Simulation summary

We ran LAK on r2SCAN geometries on an O atom (bonded to 3 In; 3.44 Å from the defect) at interstitial H (charge -1; as a hydroxyl; nearest metals Ga at 2.5 Å, In at 2.6 Å, In at 2.8 Å, In at 2.8 Å and In at 3.1 Å) in low-density a-InGaZnO4 (ρ = 5.24 g/cm³) (remark: such values missed their lab check; a learned potential made the glass; metals trap two of the electrons, and in HSE06 such forms are almost never as stable as charge +1) and found that its oxygen-17 quadrupolar coupling C_Q is 4.74 MHz.
We ran ωB97M-V//ωB97X-D3(BJ) on the formation of I⁺ and BFI by cleavage of the rearranged molecular ion BFI2⁺ in the gas phase (remark: not checked against measurements) and found that its dissociation energy at 0 K is 4.12 eV.
When the Va_O–Va_Hf center in monoclinic hafnium oxide in P21/c (charge -1, spin 1/2, on the O site with 3 Hf at a mean 2.08 Å, about C1 symmetry, nucleus: Hf with 7 O at 2.04 to 2.26 Å, 4.6 Å from the atom with the most spin) is calculated with HSE06 (remark: this charge is never the stable one; the isotropic part lacks core polarization), the ¹⁷⁷Hf isotropic hyperfine parameter a_iso is 2.47 MHz and the b(¹⁷⁷Hf) in A∥ = a + 2b is 0.71 MHz.
When SiH2(NMe2)2 adsorbed on bare α-Al2O3(0001) (intact molecule, surface coverage 0.73 nm^-2) is calculated with RPBE-D3//r2SCAN+rVV10 (remark: not checked against measurements; partly dissociated, with a bond stretched by over 18%; a bond of the surface opens), the adsorption energy, negative when adsorption is favourable is -2.98 eV.
We ran PBEsol on P42/nmc tetragonal ZrO2, Ga on 6.25% of cation sites, compensating O vacancies on 1.56% of O sites (polar-phase (111) in-plane lattice, ε_∥ = -3%, this phase in its lowest-energy epitaxial orientation, single quasirandom Zr30Ga2O63 supercell) (remark: not checked against measurements; the tetragonal cell is distorted, and is tetragonal only on average) and found that its ε_∞ (mean) is 5.40.
When polar orthorhombic Hf0.5Zr0.5O2 (space group Pca2_1) with 12.5% of the cations replaced by Ga and 12.5% by Ta (mechanically free, single Hf12Zr12Ga4Ta4O64 SQS, monodomain, long axis as 1, polarization as 3, sign of P taken from the fluorite reference) is calculated with r2SCAN (remark: not checked against measurements; the polar phase is strongly distorted; uncertain, as one strain is very soft), the d31 piezoelectric coefficient is -20.4 pm/V, the d32 piezoelectric coefficient is -3.2 pm/V, the d15 piezoelectric coefficient is -19.3 pm/V and the d24 piezoelectric coefficient is 8.1 pm/V.
When Ge-N cleavage by F⁻(aq) in Ge(OH)3-NHGe(OH)3 (oxidized Ge nitride surface, cluster model) (associative pathway, 3 additional explicit waters, etchant concentration 1 mol/L) is calculated with r2SCAN-D4/SMD//B3LYP-D4 (remark: this method missed its lab check; the change with temperature is unreliable), the log10 of the Eyring rate constant per bond (s⁻¹) at 80 °C and 1 M etchant is 6.7.
We ran rev-vdW-DF2 on acetic acid adsorbed on Ir(111), with a quarter layer of O in fcc hollows (2×2) (coverage 0.98 per nm², reacted: split into C2H3O (on Ir and O) and OH (on Ir), 1 C-O bond opened) (remark: not checked against measurements; other products may be lower) and found that its reactive adsorption energy from the gas (negative if exothermic) is -1.22 eV.
When Nb at an Ta site in a-TaN (mean value over the sites sampled) is calculated with PBEsol on r2SCAN geometries (remark: not checked against measurements; a learned potential made the glass), the energy of substitution with Nb and Ta chemical potentials taken from the bulk elements is -0.08 eV.
We ran r2SCAN+rVV10//rev-vdW-DF2 on MoO2Cl/MoSi2(10-11) (hexagonal phase, Si termination) (remark: the same calculation in rev-vdW-DF2 missed its lab check) and found that its surface binding energy of the adsorbate, E_b (negative if bound) is -5.12 eV and its formation energy w.r.t. Mo(s) + HCl(g) + H2O(g) + H2(g) is -3.17 eV.
We ran transition-state theory on ωB97M-V//r2SCAN+rVV10 on the etch step (*Si)SiCl3 → *SiCl + SiCl2(g) (SiCl2 leaving; once the site has reacted with 2 HCl) on Si(100)(2×1)-Cl, one Cl atop each dimer atom (1.18 nm² surface cell) (remark: r2SCAN+rVV10 missed its lab check on barriers; includes the strain of a crowded layer) and found that its log10 of the first-order rate constant k (s⁻¹) for crossing the barrier at 25 °C is -16.9, its log10 of the first-order rate constant k (s⁻¹) for crossing the barrier at 250 °C is -4.0 and its log10 of the first-order rate constant k (s⁻¹) for crossing the barrier at 600 °C is 2.8.
We ran LC-ωPBE-D3(BJ)/SMD//B3LYP-D4 on the cleavage of the Si–O bond by NH3 in water for the Si(OH)2F-OSi(OH)3 cluster model of SiO2 (associative pathway, 3 additional explicit waters, etchant concentration 1 mol/L) (remark: this method missed its lab check) and found that its activation free energy at 25 °C (largest rise from the reactants or any earlier minimum) is 82.7 kJ mol⁻¹ and its log10 of the Eyring rate constant per bond (s⁻¹) at 25 °C and 1 M etchant is -1.7.
When the gas-phase dissociative ionization e⁻ + AsH2(OiPr) → AsH(OiPr) + H⁺ + 2 e⁻ is calculated with PBE0-D3(BJ)//ωB97X-D3(BJ) (remark: not checked against measurements), the thermochemical threshold E_th(0 K) is 16.46 eV.
We ran PBEsol + defect scattering theory on substitutional N (N_Ta) in the off-centre configuration in tantalum disilicide in P6222 (remark: not checked against measurements; another form has nearly the same energy) and found that its average residual resistivity per at.% over crystal directions, dilute limit is 64.1 μΩ cm per at.%.
When a shorted capacitor of polar (Pca21) Hf0.5Zr0.5O2 (001) on W(110) and under Mo(110) (8 cation planes thick, ordered alloy, bcc W and bcc Mo strained to fit the film, abrupt single-domain model, polarization counted from cubic fluorite, polarized away from the top interface, at the interface that the polarization points away from) is calculated with r2SCAN+rVV10 (remark: not checked against measurements), the N_contacts/A for Zr(film)–Mo(electrode) is 13.9 per nm², the length of the shortest contact between zirconium in the film and molybdenum in the electrode is 2.95 Å and the mean interfacial bond length between film Zr and electrode Mo is 3.42 Å.
When Al_C in 4H-silicon carbide in P63mc (4H polytype, charge +4, Cs symmetry, atom: the defect's Al, with 3 C and 5 Si as neighbours) is calculated with RPBE at r2SCAN's lattice, the largest wavenumber from the one-atom partial Hessian (rest of the 96-site supercell frozen, one k-point) is 450 cm^-1.
We ran transition-state theory on RPBE//r2SCAN+rVV10 on the reaction PH3(g) → PH2* + H* (dissociative adsorption) at the two atoms of one dimer (bare Ge and bare Ge) on clean Si(001)-2×1, with its top three layers of Ge (2.36 nm² cell) (remark: r2SCAN+rVV10 missed its lab check on barriers) and found that its log10 of the rate coefficient in s⁻¹ for crossing the barrier out of the adsorbed state at 800 °C is 8.3.
When CH3N(CH)CH3* → CH3N(C)CH3* + H* on Al/Co-terminated CoAl(110) is calculated with harmonic transition-state theory on optB88-vdW//rev-vdW-DF2 (remark: the same calculation in rev-vdW-DF2 missed its lab check on barriers; the saddle is mainly another motion than the bond's breaking), the log10 of the forward rate coefficient in s⁻¹ at 200 °C is 11.3, the log10 of the forward rate coefficient in s⁻¹ at 300 °C is 11.6, the log10 of the forward rate coefficient in s⁻¹ at 400 °C is 11.8 and the log10 of the reverse rate constant in s⁻¹ at 300 °C, per site at unit coverages is -0.3.
When bis(cyclopentadienyl)dihydridomolybdenum adsorbed on a full inhibitor layer of bis(dimethylamino)dimethylsilane (bound by SiMe2(NMe2)2 + H* → SiC4H12N* + C2H7N; 2.1 per nm²) on a-SiO2 (4.1 OH/nm²) (1.45 nm² supercell) is calculated with r2SCAN+rVV10 (remark: one patch of a glass that a learned potential made; the slab has a lower form), the shortest C–H distance between the molecule and an inhibitor (C in the molecule, H in the inhibitor) is 2.49 Å, the Δz of the precursor's Mo from the undisturbed layer's top heavy atom, positive above it is 1.0 Å and the net molecular charge in the adsorbed state (Bader partitioning) is 0.00 e.
When aqueous [Ru(CH2N5)(H2O)5]⁺ (octahedral, singlet, ligand bound by 1 ring N; ligand, in any protonation state: 5-aminotetrazolate) is calculated with B3LYP-D4/C-PCM with no outer waters, the largest harmonic wavenumber is 3813 cm^-1.
We ran r2SCAN on W_i in zircon-type hafnium silicate and found that its Q_Bader(W), q = -1 is 0.46 e, its Q_Bader(W), q = -2 is 0.16 e and its Q_Bader(W), q = -4 is -0.19 e.
When the reactant-side complex (gas-phase insertion, IrCl(CO)3 + SiCl2 → Ir(SiCl3)(CO)3) (2S+1 = 1) is calculated with PBE0-D3(BJ)//ωB97X-D3(BJ) (remark: not checked against measurements), the 298 K enthalpy referenced to the isolated reactants is -103.6 kJ mol⁻¹.
We ran scalar-relativistic r2SCAN on an isolated pair of neutral Mn and Nb atoms (lowest electronic state found, spin-unrestricted) and found that its ⟨S²⟩(R = 0.6 Å) is 2.01, its ⟨S²⟩(R = 0.7 Å) is 0.00, its ⟨S²⟩(R = 0.8 Å) is 0.00, its ⟨S²⟩(R = 0.9 Å) is 0.00, its ⟨S²⟩(R = 1 Å) is 0.00 and its ⟨S²⟩(R = 1.1 Å) is 0.12.
We ran harmonic transition-state theory on optB88-vdW//rev-vdW-DF2 on the reaction WCl* + H* → W* + HCl* on Si-terminated tetragonal WSi2(112) (remark: the same calculation in rev-vdW-DF2 missed its lab check on barriers; only an estimate, as no saddle converged) and found that its common logarithm of the rate constant of the forward reaction in s⁻¹ per site, at 200 °C and unit coverages is -16.3, its common logarithm of the rate constant of the forward reaction in s⁻¹ per site, at 300 °C and unit coverages is -11.0, its common logarithm of the rate constant of the forward reaction in s⁻¹ per site, at 400 °C and unit coverages is -7.3 and its log10 of the reverse rate constant in s⁻¹ at 300 °C, per site at unit coverages is 12.6.